| Compound | System | Method | Remark | Single-atom adsorption strength relative to the gas-phase atom (higher = more strongly bound) [eV] |
|---|---|---|---|---|
| a single Au adatom on bare tetragonal W2N(001), of the β-Mo2N type | unreacted with the surface | RPBE | the same calculation in r2SCAN+rVV10 missed its lab check; the surface is metastable, as it has a lower form | 3.11 |
| one Au atom adsorbed on the (111) face of TiN terminated by NH in place of every atom of the next N plane | unreacted on the surface | PBEsol | the same calculation in r2SCAN+rVV10 missed its lab check; an idealized termination | 1.72 |
| a single Ru adatom on bare monoclinic HfO2(-111) | unreacted with the surface | HSE06+D3(BJ)//r2SCAN+rVV10 | the same calculation in r2SCAN+rVV10 missed its lab check; rests on an intact structure that is metastable against reacting with the surface; the program warned about an electronic state | 2.22 |
| single Mo adatom on a free monolayer of MoS2, with one top S in 16 missing | unreacted on the surface | HSE06+D3(BJ)//r2SCAN+rVV10 | the same calculation in r2SCAN+rVV10 missed its lab check | 4.23 |
| single Rh adatom on the Rh(111) surface | unreacted on the surface | PBEsol | the same calculation in r2SCAN+rVV10 missed its lab check | 4.95 |
| individual In atom on the (110) surface of W | unreacted on the surface | PBEsol | the same calculation in r2SCAN+rVV10 missed its lab check | 3.31 |
| single Au atom adsorbed on monolayer WS₂ | unreacted on the surface | PBEsol | the same calculation in r2SCAN+rVV10 missed its lab check | 0.91 |
| single W adatom on β-Si3N4(0001) with 6.0 Si-H and 6.0 NH per nm² | allowing chemical reaction with the surface | PBEsol | the same calculation in r2SCAN+rVV10 missed its lab check; it reacts with the surface, and a lower structure may well be missing | 3.91 |
| a single Mo adatom on Ta(110) | unreacted with the surface | r2SCAN+rVV10 | this method missed its lab check | 4.85 |
| isolated Co adatom on the bare GaN(10-10) surface | unreacted on the surface | PBEsol | the same calculation in r2SCAN+rVV10 missed its lab check | 2.83 |
| a single Sb adatom on Si(111), with one CH3 on each top Si atom | unreacted with the surface | r2SCAN+rVV10 | this method missed its lab check | 0.14 |
| a single W adatom on Si0.5Ge0.5(100)-(2×1), with one H on each dimer atom | including any reaction with the surface | r2SCAN+rVV10 | this method missed its lab check; it reacts with the surface, and a lower structure may well be missing | 4.13 |
| single Ti atom adsorbed on monolayer WSe₂ | unreacted on the surface | PBEsol | the same calculation in r2SCAN+rVV10 missed its lab check | 2.10 |
| a single Au adatom on bare AlN(10-10) | unreacted with the surface | PBEsol | the same calculation in r2SCAN+rVV10 missed its lab check | 2.30 |
| a single Rh adatom on bare wurtzite ZnO(10-10) | unreacted with the surface | r2SCAN+rVV10 | this method missed its lab check | 2.34 |
| single aluminum atom on the clean, distorted (100) face of cubic TaN | unreacted on the surface | PBEsol | the same calculation in r2SCAN+rVV10 missed its lab check; a soft, vacancy-free slab, unlike the real crystal | 3.36 |
| a single Ni adatom on monolayer h-BN | unreacted with the surface | rev-vdW-DF2 | the same calculation in r2SCAN+rVV10 missed its lab check; the program warned about an electronic state | 1.14 |
| single Ir adatom on Ru(0001), with a quarter layer of O in hcp hollows (2×2) | allowing chemical reaction with the surface | PBEsol | the same calculation in r2SCAN+rVV10 missed its lab check; it reacts with the surface, and a lower structure may well be missing | 5.75 |
| isolated Ag atom on bare Ge(100) with tilted surface dimers in p(2×2) order | unreacted on the surface | PBEsol | the same calculation in r2SCAN+rVV10 missed its lab check; may include a change of the surface itself | 2.13 |
| individual Mn adatom on monolayer graphene | unreacted on the surface | PBEsol | the same calculation in r2SCAN+rVV10 missed its lab check | 0.48 |
| single Rh adatom on Mo(110)-(2×1)-O with 0.5 ML of O in threefold hollow sites | allowing chemical reaction with the surface | r2SCAN+rVV10 | this method missed its lab check; it reacts with the surface, and a lower structure may well be missing | 4.77 |
| individual tantalum atom on a bare (0001)-oriented alpha-Al₂O₃ substrate | unreacted on the surface | HSE06+D3(BJ)//r2SCAN+rVV10 | the same calculation in r2SCAN+rVV10 missed its lab check | 3.67 |
| single Ag adatom on the bare W termination of WC(0001) | unreacted on the surface | RPBE | the same calculation in r2SCAN+rVV10 missed its lab check | 2.18 |
| single W adatom on α-cristobalite SiO2(101) with 4.9 Cl per nm² | unreacted on the surface | PBEsol | the same calculation in r2SCAN+rVV10 missed its lab check; rests on an intact structure that is metastable against reacting with the surface | 0.19 |
| isolated Ta adatom on the bare GaAs(110) surface | allowing chemical reaction with the surface | HSE06+D3(BJ)//r2SCAN+rVV10 | the same calculation in r2SCAN+rVV10 missed its lab check; it reacts with the surface, and a lower structure may well be missing | 5.23 |
| a single Rh adatom on bare bixbyite In2O3(111) | including any reaction with the surface | PBEsol | the same calculation in r2SCAN+rVV10 missed its lab check; it reacts with the surface, and a lower structure may well be missing | 3.75 |
| isolated Ta adatom on the bare TaC(100) surface | unreacted on the surface | RPBE | the same calculation in r2SCAN+rVV10 missed its lab check | 4.49 |
| a single Co adatom on Ti(0001) | unreacted with the surface | PBEsol | the same calculation in r2SCAN+rVV10 missed its lab check; includes a change of the slab's own moment; the program warned about an electronic state; the slab's magnetism may be an artefact | 5.77 |
| isolated Ti adatom on the bare TiC(100) surface | unreacted on the surface | RPBE | the same calculation in r2SCAN+rVV10 missed its lab check | 3.57 |
| a single Ru adatom on Cu(100) | unreacted with the surface | r2SCAN+rVV10 | this method missed its lab check | 3.85 |
| a single Sn adatom on Co(0001) | unreacted with the surface | r2SCAN+rVV10 | this method missed its lab check | 4.23 |
| individual Ni atom on the (111) surface of Ag | unreacted on the surface | r2SCAN+rVV10 | this method missed its lab check | 2.61 |